Simulation summary

Task: estimate the r²SCAN with spin–orbit coupling result for VFe3Ni4 (space group No. 139).
Answer: magnetic anisotropy constant -0.38 MJ/m³ and magnetic anisotropy energy -0.027 meV per magnetic atom

Q: What does HSE06 with spin–orbit coupling give for NaP15 (space group P-1)?
A: The undoped Seebeck coefficient (best conducting, 900 K) is -706 μV/K, the undoped Seebeck coefficient (second, 900 K) is -204 μV/K and the undoped Seebeck coefficient (third, 900 K) is -440 μV/K.

Q: What does r²SCAN with spin–orbit coupling give for Ta5Cr (space group No. 12)?
A: The orbital moments (spins along b, Cr) is -0.040 μB and the orbital moments (spins along [−0.27 0 1], Cr) is -0.037 μB.

Task: estimate the HSE06 result for Cs3Sm2BiTe6 (space group No. 12) (remark: 4f levels left out).
Answer: theoretical band gap with spin-orbit coupling 1.94 eV and theoretical least direct gap with spin-orbit coupling 2.02 eV

Q: What does r²SCAN with spin–orbit coupling give for Sc2FeAuC (space group No. 123)?
A: The orbital moments (spins along a, Fe) is 0.011 μB.

Task: estimate the r²SCAN+rVV10 with HSE06 band edges result for the BiI3/BiClTe vdW heterojunction.
Answer: electron barrier from the lower sheet into the upper -0.216 eV

Q: What does r2SCAN give for Zr3AuAl3 (space group No. 63)?
A: The field gradient Vzz (Au) is -6.51 ×10²¹ V/m², the field gradient's asymmetry (Au) is 0.29, the quadrupole coupling size (Au) is 86.1 MHz and the highest NQR line (Au) is 43.7 MHz.

Task: estimate the HSE06 with spin–orbit coupling result for holes in ordered ZnSe0.8S0.2 (space group No. 156).
Answer: Seebeck coefficient at 900 K (doping 1e+18 per cm³) 611 μV/K, Seebeck coefficient at 900 K (doping 1e+19 per cm³) 415 μV/K, Seebeck coefficient at 900 K (doping 1e+20 per cm³) 239 μV/K and Seebeck coefficient at 900 K (doping 1e+21 per cm³) 111 μV/K

Task: estimate the r2SCAN result for Gd2W4O15 (space group No. 14) (at 300 K).
Answer: median free path (heat carriers) 26 nm and median lifetime (heat carriers) 11 ps

Task: estimate the r2SCAN result for Ba12Ag6Zn (space group Im-3).
Answer: field gradient Vzz (Zn) 0.00 ×10²¹ V/m²

Q: What does r²SCAN with spin–orbit coupling give for CrFeP2 (space group No. 26)?
A: The orbital moments (spins along c, Cr) is -0.006 μB, the orbital moments (spins along c, Fe) is 0.026 μB, the orbital moments (spins along a, Cr) is 0.009 μB and the orbital moments (spins along a, Fe) is 0.028 μB.

Q: What does r²SCAN with spin–orbit coupling give for electrons in KInBr3 (space group No. 147)?
A: The Seebeck coefficient at 600 K (doping 1e+21 per cm³) is -27 μV/K.

Task: estimate the r2SCAN result for the 197Au Mössbauer spectrum of AuGaO2 (space group No. 194).
Answer: quadrupole splitting (Au) -1.82 mm/s, field gradient Vzz (Au) -17.1 ×10²¹ V/m² and field gradient's asymmetry (Au) 0.00

Task: estimate the r²SCAN shifted to the HSE06 gap result for Li3Mg2IrO6 (space group C2/m).
Answer: refractive index at 589 nm 1.05

Task: estimate the HSE06 result for the C_N defect in amorphous Si0.3636N0.1818O0.4545 (remark: this method failed its lab check in oxides; a learned potential made the glass; HSE06 spreads holes too much in silica; the carrier often lies away from the defect).
Answer: standard deviation over sites of the transition level above valence band (+2/0) 0.48 eV

Task: estimate the r2SCAN result for La2ZnIrO6 (space group No. 148).
Answer: sizes of spin moments (with spin-orbit coupling, Ir) 0.08 μB and net spin moment (with spin-orbit coupling) 0.17 μB per formula unit

Q: What does r2SCAN give for the 197Au Mössbauer spectrum of Ba3Pd7Au2 (space group No. 166)?
A: The quadrupole splitting (Au) is -3.01 mm/s, the field gradient Vzz (Au) is -28.4 ×10²¹ V/m² and the field gradient's asymmetry (Au) is 0.00.

Q: What does r2SCAN give for Ba3MoN4 (space group Pbca)?
A: The electron Frohlich coupling is 2.70, the electron polaron binding is 108 meV and the electron polaron mass is 1.9 m_e.

Task: estimate the r2SCAN result for La9YIn2 (space group P4/mmm).
Answer: field gradient's asymmetry (Y) 0.00 and field gradient's asymmetry (In) 0.00

Task: estimate the r²SCAN with HSE06 band edges result for vanadium incorporated on the molybdenum sublattice in Ag6Mo10O33 (space group No. 2) (site 2i at 0.18 -0.0 0.68, in equilibrium with the phases into which the crystal would decompose) (remark: further charges may be stable).
Answer: formation energy with Fermi level in mid gap 0.67 eV

Q: What does r²SCAN with spin–orbit coupling give for MnFe2Ga3 (space group No. 65)?
A: The orbital moments (spins along a, Mn) is 0.015 μB, the orbital moments (spins along a, Fe) is 0.058 μB, the orbital moments (spins along b, Mn) is 0.015 μB and the orbital moments (spins along b, Fe) is 0.057 μB.

Task: estimate the r2SCAN result for Mg6Pd2Pt (space group No. 164).
Answer: field gradient Vzz (Pt) 1.95 ×10²¹ V/m² and field gradient's asymmetry (Pt) 0.00

Task: estimate the r2SCAN result for Y2IrSi (space group No. 11).
Answer: field gradient Vzz (Ir) 31.0 ×10²¹ V/m², field gradient's asymmetry (Ir) 0.71, quadrupole coupling size (Ir) 612 MHz, highest NQR line (Ir) 331 MHz and field gradient's asymmetry (Si) 0.26

Q: What does r²SCAN with HSE06 band edges give for the Al_Ge defect in PtIn6Ge2O9 (space group No. 225) (in the growth that favours it most) (remark: further charges may be stable)?
A: The formation energy with Fermi level at valence band top (charge -1) is 1.62 eV.

Task: estimate the r2SCAN result for Cu2AuGa (space group No. 119).
Answer: field gradient Vzz (Au) -1.09 ×10²¹ V/m², field gradient's asymmetry (Au) 0.00, quadrupole coupling size (Au) 14.4 MHz and highest NQR line (Au) 7.19 MHz

Q: What does r²SCAN+U give for gillespite-type CaCrSi4O10 (at 300 K)?
A: The frequency below which heat is carried (50%) is 101 cm-1.

Q: What does r2SCAN give for the neutral v_In defect in YCu4In (space group No. 216) (In-rich) (remark: ends as Cu on In's site, 4.7 Å from a vacancy of Cu)?
A: The defect formation energy is 2.08 eV.

Q: What does r2SCAN give for the 193Ir Mössbauer spectrum of YGaIrO6 (space group No. 163)?
A: The quadrupole splitting (Ir) is 0.54 mm/s, the field gradient Vzz (Ir) is 3.41 ×10²¹ V/m² and the field gradient's asymmetry (Ir) is 0.36.

Q: What does r²SCAN+rVV10 give for the 197Au Mössbauer spectrum of CuAuBr4 (space group No. 15)?
A: The quadrupole splitting (Au) is -0.45 mm/s, the field gradient Vzz (Au) is -3.72 ×10²¹ V/m² and the field gradient's asymmetry (Au) is 0.91.

Q: What does r²SCAN with HSE06 band edges give for Ge on B's site in Pb6B10O21 (space group P-1) (site 2i at 0.44 0.57 0.8, in the growth that favours it most)?
A: The formation energy with Fermi level in mid gap is 0.96 eV.

Q: What does r2SCAN give for the 193Ir Mössbauer spectrum of IrPt2Al3 (space group No. 123)?
A: The quadrupole splitting (Ir) is 2.34 mm/s, the field gradient Vzz (Ir) is 15.2 ×10²¹ V/m² and the field gradient's asymmetry (Ir) is 0.00.

Q: What does HSE06 with spin–orbit coupling give for holes in Ba4P2O (space group No. 64)?
A: The highest power factor over relaxation time (600 K) is 28 ×10¹⁰ W/(m K² s) and the highest power factor over relaxation time (900 K) is 37 ×10¹⁰ W/(m K² s).